| Formula | Symmetry | Functional | Phonon-corrected volume V at 300 K from the r2SCAN meta-GGA [Å³ per atom] |
|---|---|---|---|
| Ca₂Si₅N₈ | Cc | r2SCAN, at 300 K with vibrations | 12.11 |